- Fe9Co7 in Pm-3m: r²SCAN formation energy -0.2 eV per atom
- Sc5N4 in R-3m: r²SCAN formation energy -1.9 eV per atom